At the HSE06@PBE level, InGa2P3 in P3m1 (+1% biaxial strain in the (0001) plane) shows a calculated Eg^dir of 1.742 eV.
At the PW91 level, orthorhombic KScTi2O6 (potassium scandium titanium oxide) in Amm2, No. 38 shows a calculated Eg^dir of 2.983 eV.
According to HSEsol, trigonal TiSn2SiO8 in P3m1, No. 156 has a calculated Eg^dir of 4.817 eV.
At the HSE06@PBE level, pyrite-type CdSe2 (+2% biaxial strain parallel to (001)) shows a calculated Eg^dir of 1.549 eV.
At the GW (G₀W₀@PBE) level, KCl in F-43m shows a calculated Eg^dir of 8.028 eV. In the lab, KCl (NaCl structure, Fm-3m) shows a band gap of 8.5 eV (approximate value).
According to HSE06@PBE, rhombohedral Pb2SnHfO6 (lead tin hafnium oxide) in R3m, No. 160 (uniaxial [11-20] strain of -4.5%, laterally clamped) has a calculated Eg^dir of 3.966 eV.
At the PBEsol level, In3AlO6 in R3 (on the lattice of Ga3AlO6) shows a calculated Eg^dir of 3.042 eV.
At the PBE0 level, cubic ordered In0.75Ga0.25N in P-43m, No. 215 shows a calculated Eg^dir of 1.678 eV.
According to HSE06@PBE, monoclinic GaAl5Sb6 (gallium aluminum antimonide) in Pm, No. 6 (+2.25% [010]/[100] shear strain) has a calculated Eg^dir of 1.414 eV.
According to HSE06@PBE, rhombohedral YGa3O6 (yttrium gallium oxide) in R3, No. 146 has a calculated Eg^dir of 4.338 eV.
According to LAK, orthorhombic Pb3ZrSn2O9 (lead zirconium tin oxide) in Pmm2, No. 25 has a calculated Eg^dir of 2.947 eV.
At the RPBE level, tetragonal ScSi2NbO8 in I-4m2, No. 119 (+3.6% biaxial strain parallel to (001)) shows a calculated Eg^dir of 2.669 eV.